First-principles data

[LAK ΔSCF on r²SCAN geometries] a-InGaZnO (In:Ga:Zn = 1:2:1), O atom (of those within 4 Å) whose 1s level changes most at an O vacancy holding one H (charge +1) (remark: not checked against measurements; a learned potential made the glass; some sites include a lasting rearrangement of the glass): O 1s XPS BE shift variability between sites (1 SD, n = 24) = 0.47 eV
[r²SCAN molecular dynamics] a-SiO2 with F (reconstructed), one impact of a neutral 25 eV H atom, incident along the normal, on a line that passes 0.56 Å from F 1.4 Å below the top and 0.92 Å from Si 2.3 Å below the top, slab at 0 K (remark: one trajectory, not a mean; a learned potential made the glass): maximum depth d_max of H below the topmost host atom (negative above it) = 3.42 Å, closest approach d_min of the incident particle to any F atom = 0.68 Å, closest approach d_min of the incident particle to any O atom = 0.58 Å, closest approach d_min of the incident particle to any Si atom = 0.85 Å, maximum recoil energy E_r,max of O slab atoms = 3.53 eV, maximum recoil energy E_r,max of Si slab atoms = 1.54 eV
[rev-vdW-DF2] the reaction Rh(hfac)(CO)2* → Rh(CF3C(O)CC(CF3)O)(CO)2* + H* on Rh(111) precovered with 11.4 Al per nm², 1.57 nm² cell, hfac: hexafluoroacetylacetonate (remark: this method missed its lab check on clean surfaces' barriers; the layer has a lower arrangement that the search missed; the surface itself rearranges; the layer rearranges into a higher form than its reference, and a lower one may exist; the search may have missed a lower arrangement of the layer; it binds differently on the clean surface): transition-state destabilization relative to the clean surface, both energies referenced to the gas (positive = less stable) = -1.13 eV
[rev-vdW-DF2] clean Ir(111), band of the antisymmetric C-H stretch of CH2 bonded to C and Ir (one mode per cell) at the reacting site after the step Ru(EtCp)2 → C14H17Ru* + H* (Ru(EtCp)2 dissociates at a C-H bond of an ethyl's CH3), 1.0 nm² cell (remark: such values missed their lab check in r2SCAN+rVV10; the product may have lower forms): harmonic vibrational frequency = 2951 cm-1
[ωB97M-V//ωB97X-D3(BJ)] Ir(hfac)(CO)2(g) + HCl(g) → IrCl(CO)2(g) + Hhfac(g), Hhfac: hexafluoroacetylacetone (enol), hfac: hexafluoroacetylacetonate (remark: this method missed its lab check on transition metals' reaction enthalpies): enthalpy of reaction at 298 K = 90.3 kJ/mol, ΔG of reaction at 100 °C and 1 bar = 68.2 kJ/mol, ΔG of reaction at 200 °C and 1 bar = 62.0 kJ/mol, ΔG of reaction at 300 °C and 1 bar = 56.0 kJ/mol, ΔG of reaction at 400 °C and 1 bar = 50.0 kJ/mol
[rev-vdW-DF2//r²SCAN+rVV10] clean strained Ge(001)-(2×1), ε_∥ = −3.0%, neutral N atom on Ge's site, 1.20 nm² cell (remark: r2SCAN+rVV10 missed its lab check; its electronic state is in doubt; may include the trapping of the dopant's carrier): E_seg(9→3), inter-row site, negative = favourable = 0.03 eV
[LAK ΔSCF on r²SCAN geometries] a-Ga-Zn-O (cation ratio Ga:Zn = 2:1), Ga atom (neighbours O at 1.82, 1.84, 1.86 and 1.90 Å; nearest metal Ga at 3.02 Å; 2.58 Å from the defect) at interstitial H (charge +1; as a hydroxyl; nearest metals Ga at 2.4 Å, Zn at 2.5 Å, Ga at 2.5 Å, Ga at 2.6 Å and Zn at 3.3 Å) (remark: not checked against measurements; a learned potential made the glass; without the cell's charged background, about 0.2 eV higher per unit of positive charge): core-electron binding energy shift ΔCEBE of Ga 2p from the Ga mean in the defect-free film = 0.73 eV
[HSE06 band edges on the r²SCAN+rVV10 line-up] zero-bias junction of w-GaN(0001) with V-terminated VN(111) on both sides, 8 cation planes thick, rock-salt VN strained to fit the film, single domain (remark: this method missed its lab check; an interface reacted; carriers spilled into the film in r2SCAN+rVV10, so barriers and fields reflect a pinned band edge, not the interface; in GaN, electron barriers came out too high and hole barriers too low): φ_Bn at the interface where P points from the electrode into the film = -0.37 eV, n-type SBH (polarization into the interface) = 1.85 eV, p-type Schottky barrier with polarisation pointing away from the interface = 3.58 eV, Schottky barrier for holes Φ_Bp (P toward the contact) = 1.36 eV
[r²SCAN ΔSCF on r²SCAN+rVV10 geometries] bare (010) β-Ga2O3, C atom (in C2H5Zn; bonded to 3 H and C) of reacted ZnEt2 (split into C2H5Zn (on Ga and O) and C2H5 (on Ga)), coverage 0.73 per nm² (remark: its lab check passed, but had no case like this; the surface is metastable, as it has a lower form; other products may be lower): BE(C 1s) relative to E_vac of the surface prior to adsorption (single-line experimental calibration) = 290.59 eV
[PBEsol + Landauer transport] manganese substituting for Si at the Σ9 (221)[1-10] symmetric tilt grain boundary in fluorite CoSi2, 0.79 solute atoms per nm² (remark: the same calculation in r2SCAN missed its lab check on pure metals' clean boundaries; what a magnetic solute adds depends strongly on the functional; the functionals differ on the solute's moment; may not be converged): RA of the spin-up channel alone = 5.71 fΩ m², spin-resolved specific resistance (spin down) = 5.05 fΩ m²
[r²SCAN] a-In-Zn-O (cation ratio In:Zn = 2:1), In atom (bonded to 5 O; to 6 O without the defect; 2.44 Å from the defect) at an O vacancy holding two H (charge 0; as two H on metals; the missing O was bonded to 3 In and 1 Zn; nearest metals In at 2.0 Å, In at 2.1 Å, In at 2.4 Å, Zn at 2.7 Å and In at 3.3 Å) (remark: not checked against measurements; a learned potential made the glass; with the core hole its sign may differ): ΔE_B(In 1s, initial state) with respect to the pristine-film In average = -0.08 eV, initial-state In 1s core-level binding energy shift relative to the same atom in the defect-free structure = 0.09 eV
[PBEsol ΔSCF on r²SCAN+rVV10 geometries] clean anatase TiO2(101) surface, F atom (bonded to Cl) of intact adsorbed ClF3, coverage 0.86 per nm² (remark: not checked against measurements; at best metastable, as a reacted form is lower; less sure, as electrons probably drifted into a level that the hole pulls down): F 1s core-level binding energy shift ΔE_B referenced to F in the 1.61 Å F–Cl bond of the free ClF3 molecule = -3.93 eV
[r²SCAN] a-InGaZnO (In:Ga:Zn = 2:1:3), O atom (bonded to 2 In and 1 Ga; 3.60 Å from the defect) at interstitial H (charge -1; as a hydroxyl; nearest metals Ga at 2.3 Å, Zn at 2.6 Å, Ga at 2.6 Å, In at 2.8 Å and In at 2.8 Å) (remark: not checked against measurements; a learned potential made the glass; metals trap two of the electrons, and in HSE06 such forms are almost never as stable as charge +1; includes a lasting rearrangement of the glass; without the cell's charged background, about 0.2 eV higher per unit of positive charge; with the core hole its sign may differ): ΔE_B(O 1s, initial state) with respect to the pristine-film O average = -0.05 eV, initial-state O 1s core-level binding energy shift relative to the same atom in the defect-free structure = 0.17 eV
[r²SCAN] amorphous InGaZnO4, hydroxyl's H at interstitial H (charge +1) (remark: such values missed their lab check, which had only other elements; a learned potential made the glass; some sites aren't minima in HSE06; some sites include a lasting rearrangement of the glass): average of abs(C_Q) for hydrogen-2 over the 4 sites where the O it is bound to is bonded to 2 In = 0.252 MHz, average absolute value of C_Q(²H) across the 7 O–H sites whose O has 2 In and 1 Ga bonded neighbors = 0.261 MHz, average absolute value of C_Q(²H) across the 9 O–H sites whose O has 1 In and 1 Ga bonded neighbors = 0.194 MHz
[ωB97X-D3(BJ)] complex between the products ScH3 and HBr of the gas-phase ScH2Br + H2 protolysis, singlet: r(Sc–Br) of the scissile bond = 2.79 Å, Sc-Br MBO (bond broken on reaction) = 0.30, scissile H–H bond distance = 3.79 Å, Mayer BO for the H-H bond that undergoes cleavage = 0.00, Sc–H distance (bond formed in the reaction) = 1.83 Å, Sc–H Mayer BO (bond made in the reaction) = 0.95
[r²SCAN+rVV10//rev-vdW-DF2] hydrogen loss from adsorbed (CH3)2NNH2 ((CH3)2NNH2* → CH3N(CH2)NH2* + H*) on the Ru(0001) slab carrying 1.9 preadsorbed C5H4Me groups per nm², 1.59 nm² cell (remark: the same calculation in rev-vdW-DF2 missed its lab check on clean surfaces' barriers; the clean surface's cell may differ in width): transition-state destabilization relative to the clean surface, both energies referenced to the gas (positive = less stable) = 0.61 eV
[optB88-vdW//rev-vdW-DF2] the reaction MoOCl4* → MoCl4* + O* on Si-terminated Mo3Si(110) precovered with 3.0 N(CH3)2 per nm², 1.35 nm² cell (remark: the same calculation in rev-vdW-DF2 missed its lab check on clean surfaces' barriers; the barrier may be too high, as the path starts above the reactants' lowest state; the saddle has no imaginary mode on a rigid slab; the layer rearranges into a higher form than its reference, and a lower one may exist): E_a from the adsorbed reactant = 0.51 eV, transition-state energy relative to the gas-phase reactant = -2.78 eV, transition-state destabilization relative to the clean surface, both energies referenced to the gas (positive = less stable) = 0.26 eV
[PBE0-D3(BJ)//ωB97X-D3(BJ)] gas-phase ion-pair formation e⁻ + NbCl4(SMe) → NbCl4⁻ + SMe⁺ (rearranged) + e⁻ (remark: not checked against measurements): 0 K thermochemical threshold energy = 7.52 eV
[r²SCAN] AlCTa2 (P63/mmc, hexagonal), Mo diffusion by exchange with a vacancy, on Al's site, paired with a vacancy of Al (remark: this method missed its lab check; diffusion in real samples may be far faster): equilibrium-vacancy diffusion activation energy with μ_Al set to bulk Al = 4.38 eV
[rev-vdW-DF2//r²SCAN+rVV10] Ti(0001) with 3.4 I per nm² on its terrace, etch step *TiI2 + *I → TiI3(g) (the Ti is an adatom, and takes I from the terrace), 1.19 nm² cell (remark: not checked against measurements; its electronic state is in doubt; r2SCAN+rVV10's magnetism here may be an artefact; the product is barely a minimum; the saddle may be that of another motion): reverse activation barrier relative to the adsorbed products = 0.01 eV
[r²SCAN] amorphous In-Ga-Zn oxide (In:Ga:Zn = 2:3:1), O atom (bonded to 3 Ga; 3.62 Å from the defect) at an O vacancy holding one H (charge +1; as H on metal; the missing O was bonded to 1 In, 2 Ga and 1 Zn; nearest metals Ga at 2.0 Å, Zn at 2.1 Å, In at 2.3 Å, Ga at 2.4 Å and Ga at 3.4 Å) (remark: not checked against measurements; a learned potential made the glass; includes a lasting rearrangement of the glass; without the cell's charged background, about 0.2 eV higher per unit of positive charge; with the core hole its sign may differ): ΔE_B(O 1s, initial state) with respect to the pristine-film O average = 0.19 eV, initial-state O 1s core-level binding energy shift relative to the same atom in the defect-free structure = 0.20 eV
[r²SCAN molecular dynamics] initially bare TiN(100), then modified (added H: 8.4 per nm²), recoil ejection of TiH from the surface, kick along the outward normal to the group TiH as a whole, which has 4 Ti-N and 1 Ti-H bonds to the surface and whose Ti lies 2.78 Å below the highest atom, 0.71 nm² cell at 0 K, one trajectory after a recoil of 8.8 eV: rise in potential energy 8.8 fs into the simulation = 0.87 eV, rise in potential energy 19.1 fs into the simulation = 2.44 eV, rise in potential energy 29.49 fs into the simulation = 4.02 eV, rise in potential energy 42.99 fs into the simulation = 5.52 eV, rise in potential energy 60.99 fs into the simulation = 6.36 eV, rise in potential energy 81.99 fs into the simulation = 7.09 eV
[r²SCAN] cubic scandium(III) oxide (Ia-3, cubic), V_O-Zr_Sc, charge +1, on the Sc site with 6 O at 2.08 to 2.16 Å (remark: such values missed their lab check): initial-state O 1s core-level binding energy shift relative to the pristine crystal for an atom 3.2 Å from the defect center = 0.28 eV, initial-state O 1s core-level binding energy shift relative to the pristine crystal for an atom 3.3 Å from the defect center = 0.30 eV, initial-state O 1s core-level binding energy shift relative to the pristine crystal for an atom 3.5 Å from the defect center = 0.23 eV, initial-state O 1s core-level binding energy shift relative to the pristine crystal for an atom 4.1 Å from the defect center = 0.24 eV, initial-state O 1s core-level binding energy shift relative to the pristine crystal for an atom 4.2 Å from the defect center = 0.19 eV
[rev-vdW-DF2] bare RuO2(110) surface, ordered monolayer of the phosphonic acid C18H39O3P (R-PO(OH)2 → RPO3H* + H*, R = octadecyl, H* on a surface anion), 2.55 molecules per nm², 1 per cell (remark: not checked against measurements; r2SCAN+rVV10's magnetism here may be an artefact; without spin, though the layer may be magnetic): per-molecule reaction energy ΔE_r (from the uncoated surface and gaseous reactant, ΔE_r < 0 favorable) = -4.95 eV, monolayer formation energy per unit area from the uncoated surface and the gas (negative if favourable) = -12.6 eV/nm²